| Crystal | Symmetry | Case | Theory | Remark | Result |
|---|---|---|---|---|---|
| α-quartz silicon dioxide | P3₂21, no. 154 | O–H defect pair (Oᵢ–Hᵢ), charge 0, spin 1/2, about C1 symmetry, nucleus: O with 2 Si at 1.64 to 1.68 Å, 2.08 Å from the atom with the most spin | PBEsol on HSE06 geometries | - | isotropic part of the ¹⁷O hyperfine tensor -18.9 MHz; A_dip(¹⁷O) (A∥ = A_iso + 2A_dip) -47.6 MHz; e²qQ/h for ¹⁷O 4.41 MHz; integrated spin magnetization in the atom's Voronoi volume 0.280 electrons |
| Ru(0001), with a quarter layer of O in hcp hollows (2×2) | - | surface O atom (bonded to 3 Ru, and to Zr of the adsorbate; 0.1 Å above the adsorbate-free surface's top heavy atom) beside intact adsorbed ZrCp(NMe2)3, coverage 0.99 per nm² | r2SCAN+rVV10 | - | d_min(O–Ru) 2.03 Å; O-Ru bond length (max) 2.11 Å; O–Zr(ads) bond length 2.20 Å |
| Si(GeH₃)(OH)₂-H + HF (Si-H cleavage in water, SiGe cluster model) | - | explicit solvation by 3 further H2O, 1 mol dm⁻³ etchant, by an associative mechanism | ωB97M-V/SMD//B3LYP-D4 | this method missed its lab check; the change with temperature is unreliable | activation free energy at 80 °C (largest rise from the reactants or any earlier minimum) 79.0 kJ mol⁻¹; log10(k_Eyring/s⁻¹) per bond at 80 °C with 1 mol/L etchant 1.2 |
| amorphous phase of In-Ga-Zn-O with 10:1:1 cation stoichiometry | - | Ga atom (bonded to 4 O; 3.67 Å from the defect) at an O vacancy holding one H (charge +1; as H on metal; the missing O was bonded to 3 In; nearest metals In at 1.8 Å, In at 2.2 Å, In at 2.3 Å, In at 3.2 Å and In at 3.6 Å) | LAK on r2SCAN geometries | such values missed their lab check; a learned potential made the glass | ⁷¹Ga quadrupole coupling C_Q (eQV_zz/h) -10.9 MHz |
| short-circuited Ir(111)/Hf₀.₅Zr₀.₅O₂(111)/Ir(111) capacitor with the film in the ferroelectric Pca2_1 phase | - | 6 cation layers thick, ordered alloy, fcc Ir strained to match the film, abrupt interfaces, single domain, polarization relative to cubic fluorite | r2SCAN+rVV10 | this method missed its lab check; includes any change in the interface's bonding | change in electron Schottky barrier height on polarization reversal (P away from minus toward the electrode) -0.14 eV; thick-film-scaled ΔΦ_B for electrons (P away from electrode − P toward electrode) -0.13 eV; effective interfacial screening length -0.018 Å |
| the reaction BHOC(CF3)(CHC(CF3)(O))* → BOC(CF3)(CHC(CF3)(O))* + H* on Ir(111) | - | - | r2SCAN+rVV10//rev-vdW-DF2 | the same calculation in rev-vdW-DF2 missed its lab check; the barrier may be too low, as DFT didn't follow the whole path | reaction barrier measured from the adsorbed reactant 0.11 eV |
| substoichiometric polar Pca2_1 HfO₂ with uncompensated oxygen vacancies occupying 1.56% of the O sublattice | - | (001) film at +2% biaxial strain, Hf32O63 cell, uniform polarization reversal with oxygen crossing the cation planes, through Pbcm | GGA-PBEsol | not checked against measurements | ferroelectric switching barrier 157.2 meV per formula unit; E_reversed − E_initial (dopants fixed in place) -0.1 meV per formula unit; P_s = ΔP/2 along the c axis 69.1 μC/cm2 |
| lone Sc adatom on suspended monolayer graphene with a Stone-Wales defect | - | - | rev-vdW-DF2 on r2SCAN+rVV10 geometries | not checked against measurements | through-plane migration barrier across the sheet from the landing site 4.58 eV |
| Mo2C | Pbcn | Co on Mo's site | RPBE on r2SCAN geometries | not checked against measurements | E_sol(Co), μ_Co = E_bulk(Co), μ_Mo = E_bulk(Mo) 1.09 eV |
| Ga₂O₃ in the amorphous state | - | O atom (bonded to 3 Ga; 2.93 Å from the defect) at an O vacancy holding one H (charge +1; as H on metal; the missing O was bonded to 3 Ga; nearest metals Ga at 1.8 Å, Ga at 2.0 Å, Ga at 2.3 Å, Ga at 3.1 Å and Ga at 3.2 Å) | r²SCAN | such values missed their lab check; a learned potential made the glass | ¹⁷O NMR quadrupolar coupling parameter C_Q 6.29 MHz; EFG asymmetry parameter η 0.52 |
| the second intermediate in the aqueous cleavage of the B-F bond of [B(OH)3-F]⁻ by water (helped by HF) | - | 3 further explicit waters, etchant at 1 mol/L, dissociative path; at this point: with the bond broken and nothing in its place | B3LYP-D4/C-PCM | - | B–F distance to the leaving group 4.468 Å |
| cubic TiN (titanium mononitride) | Fm3̄m, no. 225 | unsupported 1.83-nm-thick nanosheet with (111) faces, made, 15 atomic layers, Ti-terminated on both sides, T = 300 K, transport along [101̄], projected onto atomic spheres | r²SCAN | magnetic here, unlike the bulk, perhaps spuriously | fraction of the ballistic conductance carried by layer 1 from the top (Ti) 14.0 %; fraction of the ballistic conductance carried by layer 2 from the top (N) 0.6 %; fraction of the ballistic conductance carried by layer 3 from the top (Ti) 7.2 %; fraction of the ballistic conductance carried by layer 4 from the top (N) 1.2 %; fraction of the ballistic conductance carried by layer 5 from the top (Ti) 12.6 %; fraction of the ballistic conductance carried by layer 6 from the top (N) 1.4 % |